Q: What does r2SCAN, with a whole hole give for tetragonal Al₂Nb₃ (P4/mbm, #127) (element: Al, hole: whole)?
A: The Al K-edge energy at the first inflection point (full core hole) is 1557.8 eV, the energy of the first absorption maximum at the aluminum K edge in the full-core-hole (FCH) approximation is 1565.7 eV, the absorption cross-section at the first Al K-edge peak with a full core hole is 0.171 Mb and the position of the most intense feature in the aluminum K-edge spectrum calculated with a full 1s hole is 1565.7 eV.